Computed values

r²SCAN+D3(BJ) predicts that neutral interstitial tellurium (Te(i)) in ordered HfSe1.4Te0.6 (Cm, #8) (30 atoms per supercell) has a calculated gap between filled and empty levels of 0.196 eV and a calculated widest gap near the Fermi level of 0.205 eV.
HSE06 hybrid DFT predicts that zirconium incorporated on the tantalum sublattice (ZrTa) (site 2 of 2) in orthorhombic tantalum(V) nitride (substitution level 1/18) has a calculated gap between filled and empty levels of 0.000 eV.
sX-LDA gives neutral carbon on the nitrogen site (CN) in C3N (Cmmm, #65) (32 atoms per supercell) a calculated gap between filled and empty levels of 0.000 eV.
HISS gives the neutral oxygen vacancy (VO) (site 1 of 2) in Sr2MnAsO6 (I4/m, #87) (40 atoms per supercell) a calculated gap between filled and empty levels of 0.191 eV, a net spin moment of the cell of 18 μB and a largest spin moment on one atom of 4.109 μB.
optPBE-vdW gives In substituting for W in tetragonal WO3 (P4/ncc) (1 in 8) a calculated gap between filled and empty levels of 0.000 eV.
HSE06 hybrid DFT predicts that carbon incorporated on the oxygen sublattice (CO) in cubic antiperovskite Ca3GeO (25% C doping) (remark: doubtful: the moment doesn't fit the electron count, so bands are partly filled on this k-mesh) has a calculated gap between filled and empty levels of 0.000 eV, a net spin moment of the cell of 1.25 μB and a largest spin moment on one atom of 0.364 μB.
r²SCAN+D3(BJ)-ATM gives gold incorporated on the germanium sublattice (AuGe) in a sheet of GeGaSbSe (substitution level 1/9) a calculated gap between filled and empty levels of 0.000 eV.
HSE06+D3(BJ) predicts that tetraarsenic triselenide (As4Se3) (R-3m, #166) has a calculated gap between filled and empty levels of 0.000 eV.
DSH predicts that germanium incorporated on the oxygen sublattice (GeO) (site 1 of 3) in tantalum(V) oxide (Ta2O5) (Pmmn, #59) (2.5% Ge doping) has a calculated gap between filled and empty levels of 1.855 eV.
r²SCAN+rVV10 predicts that Nb2Sb12Te21 (P1, #1) (dopants on nearby sites) has a calculated gap between filled and empty levels of 0.091 eV.
rVV10 gives Si substituting for Ge in GeAs2Te4 (R-3m) (1 in 4) a calculated gap between filled and empty levels of 0.151 eV.
HSE06 hybrid DFT predicts that indium incorporated on the lead sublattice (InPb) (site 3 of 3) in ordered PbS0.25Se0.75 (Pmm2, #25) (25% In doping) has a calculated gap between filled and empty levels of 0.000 eV.